crystal, space group, system, theory, result
ordered CuCl0.5I0.5, "R-3m, rhombohedral", -, GFN1-xTB (tight binding), elastic constant C33 97.59 GPa; elastic constant C44 25.04 GPa; Poisson's ratio (Hill average) 0.350; longitudinal speed of sound in a polycrystal 4.265 km/s; transverse speed of sound in a polycrystal 2.050 km/s; elastic Debye temperature 250.7 K
ordered MoSi0.5Ge1.5, "Pm, monoclinic", -, r²SCAN, shortest distance from Si to its first shell of neighbours 2.497 Å; longest distance from Si to its first shell of neighbours 3.024 Å
Ba3AsPO8, R3m, +4.5% uniaxial strain along [0001], PBEsol+D3, mean electron mass 0.48 m_e
NbW3S8, "Pmm2, orthorhombic", using the NbW3Se8 cell parameters, rev-vdW-DF2, density of states within about 0.4 eV of the Fermi level 0.271 states/eV per atom
LaTi2SbO6, Cm, at 16 GPa, GGA-PBEsol, longest distance from Sb to its first shell of neighbours 2.291 Å; change in volume -9.324 %
WAl5, "P6322, hexagonal", -, PET-OMat-S (machine-learned potential), volume 15.4 Å³/atom
FeNiB, "Ima2, orthorhombic", +3.6% biaxial strain parallel to (001), LDA (VWN), density of states within about 0.2 eV of the Fermi level 0.798 states/eV per atom; spin polarisation near the Fermi level -36.07 %; largest spin moment on one atom 1.768 μB
Mn3Co3GaGe, P4mm, -, GGA-PBEsol, energy of formation -0.08 eV/atom
Ag5CuSn2, Pmm2, -2% biaxial strain in the (100) plane, GGA-PBEsol, longest distance from Sn to its first shell of neighbours 2.944 Å; strain normal to the (100) plane 2.239 %
Mg2ZnO3, "P-3m1, trigonal", -, r²SCAN, calculated band gap 3.89 eV
WMoSe4, P-6m2, -, PBE+D3(BJ), lattice constant a 3.276 Å; lattice constant c 12.74 Å; density 8.351 g/cm³; mean distance to the nearest neighbour 2.530 Å; shortest distance from W to its first shell of neighbours 2.534 Å; longest distance from W to its first shell of neighbours 2.534 Å
α-cesium lead iodide, "Pm-3m, cubic", -, PBEsol0, calculated smallest direct gap 2.342 eV